Calculated properties

Task: estimate the r2SCAN+rVV10 result for the reaction O-H* + CoCp2 → O-Co(C5H5)* + CpH (CoCp2 = bis(cyclopentadienyl)cobalt) at a full inhibitor layer of (dimethylamino)trimethylsilane (bound by SiMe3(NMe2) + H* → SiC3H9* + C2H7N; 2.8 per nm²), less one molecule per cell, on amorphous SiO2 surface with an OH density of 4.1 nm⁻² (slab cell with a surface area of 1.45 nm²) (remark: one patch of a glass that a learned potential made; the slab has a lower form).
Answer: Bader charge of the reacting O atom at the transition state -1.45 e, Bader charge of the reacting H atom at the transition state 0.47 e, Bader charge of the reacting Co atom at the transition state 0.91 e and Bader charge of the reacting C atom at the transition state -0.19 e